Formula  Space group  Method  Result
TiMn2Pt8  C2/m  DFT-r2SCAN  volume 15.1 Å³/atom
Sn(SH)I  C2/m  r2SCAN+rVV10 shifted to the HSE06 gap  calculated onset above band gap 0.26 eV; onset of direct absorption at 10 per μm 3.14 eV; direct absorption at 589 nm 0.00 per μm; efficiency of an ideal solar cell 0.5 μm thick by direct absorption 14.3 %
MgZr3Co4  No. 166  DFT-r2SCAN  elastic constant (C11) 227 GPa; elastic constant (C12) 78.3 GPa; elastic constant (C13) 79.7 GPa; elastic constant (C33) 224 GPa; elastic constant (C44) 71.8 GPa; elastic constant (C14) 3.2 GPa
LuFeC2  No. 38  r2SCAN with spin–orbit coupling  magnetic anisotropy constant 0.77 MJ/m³; magnetic anisotropy energy 0.22 meV per magnetic atom; magnetic anisotropy field 4.4 T; magnetic hardness parameter 2.26; bound on the energy product 37 kJ/m³; spin magnetisation 0.43 T
YSc2Al3  No. 123  DFT-r2SCAN  nearest neighbours (Sc–Al) 2.92 Å; nearest neighbours (Y–Al) 3.12 Å
C7H4O3S  No. 14  r2SCAN+rVV10  distance to the next valence band 0.00 eV
Fr2AgGaF6  Fm-3m  DFT-HSE06  calculated band gap 4.79 eV
barium phosphide  No. 164  r2SCAN+rVV10 shifted to the HSE06 gap  refractive index at 589 nm (across c) 3.26; refractive index at 589 nm (along c) 2.90
La3Ni2Au4  No. 12  DFT-r2SCAN  resistivity times mean free path along worst axis 19.2 ×10⁻¹⁶ Ω m²
RaCe2MnS5  No. 140  DFT-r2SCAN  volume 24.6 Å³/atom
YZrAl4  No. 216  DFT-r2SCAN  interband ε2 (0.5 eV) 41; interband ε2 (0.75 eV) 32; interband ε2 (1 eV) 28; interband ε2 (1.25 eV) 31; interband ε2 (1.5 eV) 34; interband ε2 (2 eV) 36
Pb(SH)Br  No. 12  r2SCAN with spin–orbit coupling  valence spin splitting 0.00 meV; valence spin splitting coefficient α 0.00 eV Å; conduction spin splitting 0.00 meV; conduction spin splitting coefficient α 0.00 eV Å
CaAg2  No. 191  DFT-r2SCAN  plasma frequency 5.95 eV; rms Fermi velocity 9.47 ×10⁵ m/s; resistivity times mean free path 13.5 ×10⁻¹⁶ Ω m²; lowest plasma frequency 5.00 eV; highest plasma frequency 6.37 eV; resistivity times mean free path along best axis 11.9 ×10⁻¹⁶ Ω m²
Ba3Cu2  P-3m1  DFT-r2SCAN  states at the Fermi level per eV per atom of its element (Ba 5d) 0.82; states at the Fermi level per eV per atom of its element (Cu 3d) 0.041
Cs3BiSb2O6  No. 164  DFT-r2SCAN  field gradient Vzz (Bi) 5.13 ×10²¹ V/m²; field gradient's asymmetry (Bi) 0.00; quadrupole coupling size (Bi) 52.3 MHz; highest NQR line (Bi) 8.72 MHz; field gradient Vzz (Sb) -28.3 ×10²¹ V/m²; field gradient's asymmetry (Sb) 0.00
Rb3SmTm2S6  No. 12  r2SCAN+rVV10 shifted to the HSE06 gap  refractive index at long wavelengths 2.15; electronic permittivity 4.62; refractive index at 589 nm 2.25; birefringence at long wavelengths 0.086; birefringence at 589 nm 0.108; Abbe number 16
Mo4GaGeC2  No. 187  DFT-r2SCAN  elastic constant (C11) 318 GPa; elastic constant (C12) 131 GPa; elastic constant (C13) 179 GPa; elastic constant (C33) 327 GPa; elastic constant (C44) 127 GPa
RhF3  Fd-3m  DFT-r2SCAN  mean Bader charge (Rh) 1.72 e; mean Bader charge (F) -0.57 e
RhI3  C2/m  r2SCAN+rVV10  gap slope with pressure -44.3 meV/GPa; calculated gap slope with log volume 0.88 eV; calculated least direct gap slope with log volume 2.55 eV; hydrostatic bulk modulus 19.9 GPa
La2SbO  No. 129  r2SCAN+rVV10  plasma frequency 3.25 eV; rms Fermi velocity 4.35 ×10⁵ m/s; resistivity times mean free path 22.1 ×10⁻¹⁶ Ω m²; lowest plasma frequency 1.34 eV; highest plasma frequency 3.86 eV; resistivity times mean free path along best axis 15.8 ×10⁻¹⁶ Ω m²
CaCu2Zn3  No. 191  DFT-r2SCAN  interband ε2 (3 eV) 6.4; interband ε2 (5 eV) 5.7
Pd3Be  No. 63  DFT-r2SCAN  states at the Fermi level per eV per atom of its element (Pd 4d) 0.27
SrRhAs2  No. 63  DFT-r2SCAN  mean Bader charge (Sr) 1.43 e; mean Bader charge (Rh) -0.43 e; mean Bader charge (As) -0.50 e
Sr2Ag4ZnAl3  No. 115  DFT-r2SCAN  bulk modulus 62 GPa
CeMgN2  No. 62  DFT-r2SCAN  electrons per atom (filled shells, Ce 5d) 1.7; band centre from the valence band top (filled shells, Ce 5d) -2.51 eV; electrons per atom (filled shells, Ce 4f) 1.0; band centre from the valence band top (filled shells, Ce 4f) -1.12 eV; electrons per atom (filled shells, N 2p) 4.2; band centre from the valence band top (filled shells, N 2p) -1.86 eV
TaV2Pt  No. 40  DFT-r2SCAN  electrons per atom (filled shells, Ta 5d) 4.1; band centre from the Fermi level (filled shells, Ta 5d) -2.68 eV; electrons per atom (filled shells, V 3d) 3.9; band centre from the Fermi level (filled shells, V 3d) -1.72 eV; electrons per atom (filled shells, Pt 5d) 8.7; band centre from the Fermi level (filled shells, Pt 5d) -4.72 eV
C24H30B2N2O2  No. 2  r2SCAN+rVV10  bulk modulus 12 GPa
Li4Tl3Pb  No. 139  DFT-r2SCAN  absorption of a small sphere in water (400 to 700 nm) 6.6 μm²/μm³; absorption of a small sphere in water (700 to 1350 nm) 0.74 μm²/μm³
PaTaVO6  No. 163  r2SCAN+U  sizes of spin moments (with spin-orbit coupling, V) 2.32 μB
GdPt2Si  No. 62  DFT-r2SCAN  formation energy -1.19 eV/atom
YNpCl6  No. 5  r2SCAN+rVV10  net magnetic moment 0.50 μB/atom
Mn2RhS4  No. 91  DFT-r2SCAN  mean Bader charge (Mn) 1.28 e; mean Bader charge (Rh) 0.65 e; mean Bader charge (S) -0.80 e